DFT results

gallium nitride, Mn_Ga–Mg_Ga complex, charge 0, spin 3/2, about Cs symmetry, nucleus: Ga with 4 N at 1.94 to 1.98 Å, 3.18 Å from the atom with the most spin, mean of 2 alike / HSE06 (remark: the isotropic part lacks core polarization) / principal value of A(⁶⁹Ga) closest to zero 28.0 MHz / gallium-69 hyperfine parameter along the principal axis of second-strongest coupling 28.1 MHz / ⁶⁹Ga A-tensor eigenvalue of largest magnitude 33.4 MHz
beta-Ga2O3 (C2/m), Zn on Ga's site next to interstitial Li, charge +2, spin 1, on the Ga site with 4 O at a mean 1.84 Å, about Cs symmetry, nucleus: Ga with 4 O at 1.83 to 1.86 Å, 3.25 Å from the atom with the most spin / HSE06 (remark: the isotropic part lacks core polarization) / principal value of A(⁶⁹Ga) closest to zero -21.7 MHz / gallium-69 hyperfine parameter along the principal axis of second-strongest coupling -22.9 MHz / ⁶⁹Ga A-tensor eigenvalue of largest magnitude -23.1 MHz